Calculated properties

NiBeSi (Pnma); r2SCAN meta-GGA; V/N: 10.2 Å^3/atom
PtHf2S5 (C2/m); r²SCAN+rVV10; V/N: 21.3 Å^3/atom